First-principles data

Q: What does HSE06 on r2SCAN geometries give for an O atom (bonded to 1 In, 1 Ga and 2 Zn at 1.87 to 2.16 Å) in amorphous oxide with a metal composition of In:Ga:Zn = 1:1:2 (no defects, quench #8) (remark: such values missed their lab check; a learned potential made the glass; the sign means little, as η is near 1)?
A: The ¹⁷O C_Q is 3.22 MHz.

Task: estimate the r2SCAN on r2SCAN+rVV10 geometries result for a surface O atom (bonded to 3 Hf, and to Hf of the adsorbate; 1.0 Å below the adsorbate-free surface's top heavy atom) beside the adsorbed product of the step O-H* + O-Hf(OtBu)3* → (O)2Hf(OtBu)2* + tBuOH (earlier: Hf(OtBu)4 binds at O-H and loses OtBu as tBuOH) on hydroxylated monoclinic HfO2(-111) surface (2.3 terminal OH/nm², 2.3 bridging OH/nm²) (θ = 0.76 nm⁻²) (remark: the product may have lower forms).
Answer: ground-state Bader charge of O -1.37 e and Bader charge of O with the core hole (hole charge included) -0.83 e

Q: What does rev-vdW-DF2 give for an ordered monolayer of the phosphonic acid C11H25O3P (R-PO(OH)2 → RPO3H* + ½ H2, R = undecyl) on unmodified rhodium (111) (coverage 3.22 molecules nm⁻², 1 per surface cell) (remark: not checked against measurements)?
A: The energy change per molecule on reaction of the gas with the uncoated surface (negative if energy is released) is -2.29 eV, the area-normalized reaction energy with respect to the uncoated substrate and the vapor (negative values favorable) is -7.4 eV/nm² and the work function Φ of the uncoated substrate is 5.46 eV.

Q: What does PBE0-D3(BJ)/SMD//B3LYP-D4 give for B–O bond cleavage in B(OH)2-OSi(OH)3 (a borosilicate glass cluster model) by HF in aqueous solution (2 added explicit waters, c(etchant) = 1 mol/L, associative path instead of the lowest path located) (remark: this method missed its lab check)?
A: The activation free energy at 25 °C (largest rise from the reactants or any earlier minimum) is 57.8 kJ/mol.